Formula & System & Functional & Remark & Fraction of reflected electrons that keep their in-plane wavevector & Fraction of electrons reflected into another band \\
\hline
CoSi$_2$(111) (CaF2 structure type, Si termination) + 1 adsorbed Co atom per surface unit of the calculation & as-cut d$_{12}$ = 0.77 Å, second layer (Co), 147 Å² surface cell & r2SCAN & not checked against measurements; a lower electronic state was found but not used & 0.66 & 0.46 \\